Simulation summary

We ran r2SCAN on Pt8CuCo in Cmmm, no. 65 and found that its mean distance from Cu to its 12 nearest neighbours is 2.675 Å.
When NiCu2Pt6Co3 in C2/m, no. 12 is calculated with r2SCAN, the mean distance from Cu to its 12 nearest neighbours is 2.679 Å and the mean distance from Ni to its 12 nearest neighbours is 2.675 Å.